DFT results

Compound & System & Method & Remark & Longitudinal acoustic velocity along c (open circuit) [km/s] \\
\hline
wurtzite ZnO containing 33.3 at.% magnesium relative to total cations & (0001) thin film under -1% biaxial strain, one quasirandom Zn32Mg16O48 supercell & r2SCAN+rVV10 & not checked against measurements & 7.10 \\
Mg and Ti co-doped wurtzite AlN (8.33% and 8.33% of cation sites, respectively) & (0001) thin film under +2% biaxial strain, one quasirandom Al40Mg4Ti4N48 supercell & r2SCAN & not checked against measurements & 9.74 \\
In and Lu co-doped wurtzite AlN (4.17% and 4.17% of cation sites, respectively) & cell and ions relaxed to zero stress, single Al44In2Lu2N48 SQS cell & r2SCAN & - & 9.84 \\
w-Al0.75Sc0.25N with 12.5% Si and 4.17% compensating vacancies on the cation sublattice & cell and ions relaxed to zero stress, single Al28Sc12Si6N48 SQS cell & LDA & - & 9.09 \\
wurtzite AlN with Mg on 4.17% of the cation sites and Sn on 4.17% of the cation sites & stress-free, one quasi-random Al44Mg2Sn2N48 cell & LDA & - & 10.40 \\
Zn and Zr co-doped wurtzite Al0.75Sc0.25N (2.08% and 2.08% of cation sites, respectively) & cell and ions relaxed to zero stress, single Al34Sc12ZrZnN48 SQS cell & r2SCAN+rVV10 & - & 9.14 \\